Within r²SCAN + transition-state theory, H interstitial in amorphous InGaZnO₄ (cooling rate 270 K/ps) (168-atom sample no. 5) (remark: a learned potential made the glass; the activation energy is too high, to judge by measurements) is found to have a log10 of the defect diffusion coefficient in cm²/s for charge state +1 at 100 °C of -15.1, a log10 of the defect diffusion coefficient in cm²/s for charge state +1 at 200 °C of -12.3, a log10 of the defect diffusion coefficient in cm²/s for charge state +1 at 300 °C of -10.5 and a log10 of the defect diffusion coefficient in cm²/s for charge state +1 at 400 °C of -9.3.
Within r²SCAN + transition-state theory, H_i in a-Ga-Zn-O (Ga:Zn = 2:1) (168-atom sample no. 7) (remark: a learned potential made the glass; the activation energy is too high, to judge by measurements) is found to have a base-10 logarithm of the defect diffusivity in cm²/s at 100 °C, Fermi energy at the conduction band edge, with trapping at charge -1 of -16.6, a base-10 logarithm of the defect diffusivity in cm²/s at 200 °C, Fermi energy at the conduction band edge, with trapping at charge -1 of -13.5, a base-10 logarithm of the defect diffusivity in cm²/s at 300 °C, Fermi energy at the conduction band edge, with trapping at charge -1 of -11.4 and a base-10 logarithm of the defect diffusivity in cm²/s at 400 °C, Fermi energy at the conduction band edge, with trapping at charge -1 of -9.9.
an O vacancy in amorphous In-Ga oxide (In:Ga = 1:1) (180-atom sample no. 5) was studied in HISS + transition-state theory with r²SCAN prefactors (remark: a learned potential made the glass; not checked against measurements), where its log10 of the defect diffusion coefficient in cm²/s for charge state +2 at 100 °C equals -15.1, its log10 of the defect diffusion coefficient in cm²/s for charge state +2 at 200 °C equals -12.4, its log10 of the defect diffusion coefficient in cm²/s for charge state +2 at 300 °C equals -10.6 and its log10 of the defect diffusion coefficient in cm²/s for charge state +2 at 400 °C equals -9.4.
H_i defect in amorphous In-Ga-Zn oxide, cation ratio In:Ga:Zn = 2:2:1 (168-atom sample no. 6) was studied in r²SCAN + transition-state theory (remark: a learned potential made the glass; the activation energy is too high, to judge by measurements; corrected for the glass's own relaxation), where its log10 of the defect diffusion coefficient in cm²/s for charge state +1 at 100 °C equals -19.0, its log10 of the defect diffusion coefficient in cm²/s for charge state +1 at 200 °C equals -15.2, its log10 of the defect diffusion coefficient in cm²/s for charge state +1 at 300 °C equals -12.8 and its log10 of the defect diffusion coefficient in cm²/s for charge state +1 at 400 °C equals -11.1.
Within HISS + transition-state theory with r²SCAN prefactors, oxygen vacancy (V_O) in amorphous indium gallium zinc oxide with In:Ga:Zn = 1:3:2 (mean over samples) (remark: a learned potential made the glass; not checked against measurements) is found to have a base-10 logarithm of the defect diffusivity in cm²/s at 100 °C, Fermi energy at the conduction band edge, with trapping at charge 0 of -34.6, a base-10 logarithm of the defect diffusivity in cm²/s at 200 °C, Fermi energy at the conduction band edge, with trapping at charge 0 of -27.4, a base-10 logarithm of the defect diffusivity in cm²/s at 300 °C, Fermi energy at the conduction band edge, with trapping at charge 0 of -22.8 and a base-10 logarithm of the defect diffusivity in cm²/s at 400 °C, Fermi energy at the conduction band edge, with trapping at charge 0 of -19.5.
Within HSE06 + transition-state theory with r²SCAN prefactors, H_i in a-In-Ga-O (In:Ga = 1:5) (180-atom sample no. 8) (remark: a learned potential made the glass; the activation energy is too high, to judge by measurements) is found to have a log10 of the defect diffusion coefficient in cm²/s for charge state +1 at 100 °C of -18.3, a log10 of the defect diffusion coefficient in cm²/s for charge state +1 at 200 °C of -14.5, a log10 of the defect diffusion coefficient in cm²/s for charge state +1 at 300 °C of -12.1 and a log10 of the defect diffusion coefficient in cm²/s for charge state +1 at 400 °C of -10.4.
interstitial H in non-crystalline In₂O₃ (180-atom sample no. 5) was studied in HISS + transition-state theory with r²SCAN prefactors (remark: a learned potential made the glass; the activation energy is too high, to judge by measurements), where its log10 of the defect diffusion coefficient in cm²/s for charge state +1 at 100 °C equals -20.4, its log10 of the defect diffusion coefficient in cm²/s for charge state +1 at 200 °C equals -16.2, its log10 of the defect diffusion coefficient in cm²/s for charge state +1 at 300 °C equals -13.5 and its log10 of the defect diffusion coefficient in cm²/s for charge state +1 at 400 °C equals -11.7.
Within HSE06 (relaxed in HSE06) + transition-state theory with r²SCAN prefactors, H_i defect in amorphous In-Ga-Zn oxide, cation ratio In:Ga:Zn = 3:1:2 (mean over samples) (remark: a learned potential made the glass; the activation energy is too high, to judge by measurements) is found to have a base-10 logarithm of the defect diffusivity in cm²/s at 100 °C, Fermi energy at the conduction band edge, with trapping at charge -1 of -18.0, a base-10 logarithm of the defect diffusivity in cm²/s at 200 °C, Fermi energy at the conduction band edge, with trapping at charge -1 of -14.5, a base-10 logarithm of the defect diffusivity in cm²/s at 300 °C, Fermi energy at the conduction band edge, with trapping at charge -1 of -12.2 and a base-10 logarithm of the defect diffusivity in cm²/s at 400 °C, Fermi energy at the conduction band edge, with trapping at charge -1 of -10.6.